DFT results

TASK gives O vacancy near the amorphous La2O3/amorphous SiO2 interface (6.1 Å from interface 1 on the amorphous La2O3 side) (remark: one site in one model; the glass itself may hold the carrier; includes a wider rearrangement of the stack; the same calculation in HSE06 missed its lab check) a transition level above valence band of amorphous La2O3 (+1/0) of 4.04 eV.

TASK gives O vacancy near the amorphous La2O3/amorphous HfO2 interface (d = 5.4 Å from interface 1 into a-HfO2, local coordination 3 × Hf) (remark: one site in one model; the glass itself may hold the carrier; the same calculation in HSE06 missed its lab check) a transition level above valence band of amorphous La2O3 (0/-2) of 3.88 eV.